Calculated properties

We ran r2SCAN on Ta4Zn3 (space group P6/mmm) and found that its lowest volume plasmon energy Ep is 17.71 eV and its hyperbolic window width is 0.00 eV.
When La2RuZnC (space group P4/mmm) is calculated with r2SCAN, the lowest volume plasmon energy Ep is 7.89 eV.